The (10-10) surface of MgLaPt2Al2 (space group P-3m1) (11.4 Å film) was studied in PBEsol, where its surface energy γ equals 1.70 J m-2. Within r2SCAN, intermetallic Pt3Au2Cu4(100) surface (space group C2/m) (8.0 Å slab) is found to have a surface energy γ of 1.73 J m-2. A (100)-oriented surface of cadmium tin telluride (CdSn2Te3) (space group I4/mmm) (6.6 Å slab) was studied in WC (remark: doubtful: it includes the strain energy of another functional's geometry), where its surface energy γ equals 0.55 J m-2. intermetallic Hf2Ni4ZnAl(10-10) surface (space group P-3m1) (10.5 Å slab) was studied in HSE06 (remark: doubtful: it includes the strain energy of another functional's geometry), where its surface energy γ equals 2.44 J m-2. Within HSEsol, the (100) surface of ScMnRuSi2 (space group I-4m2) (7.7 Å film) (remark: doubtful: it includes the strain energy of another functional's geometry) is found to have a surface energy γ of 2.22 J m-2. Within HSE06, CaIr2SiGe(100) surface (space group P4/nmm) (6.2 Å slab) (remark: doubtful: it includes the strain energy of another functional's geometry) is found to have a surface energy γ of 1.45 J m-2. A (11-20)-oriented surface of rubidium lanthanum sulfide (RbLaS2) (space group R-3m) (8.5 Å slab) was studied in SCAN+rVV10 (remark: doubtful: it includes the strain energy of another functional's geometry), where its surface energy γ equals 0.72 J m-2. A (010)-oriented surface of copper phosphide (CuP4) (space group P21/c) (9.7 Å slab) was studied in PBEsol, where its surface energy γ equals 0.64 J m-2. Within PBEsol, the (001) surface of Lu4Hf3O12 (space group P-1) (12.4 Å film) is found to have a surface energy γ of 1.73 J m-2. Within optPBE-vdW, the (11-20) surface of In3GaN4 (space group R-3m) (8.0 Å film) (remark: doubtful: it includes the strain energy of another functional's geometry) is found to have a surface energy γ of 1.49 J m-2. Within PBEsol, the (11-20) surface of MgLaPdAg (space group R3m) (4.6 Å film) is found to have a surface energy γ of 1.01 J m-2. Within HISS, Sc4InC2S(11-20) surface (space group P-6m2) (6.7 Å slab) (remark: doubtful: it includes the strain energy of another functional's geometry) is found to have a surface energy γ of 1.62 J m-2.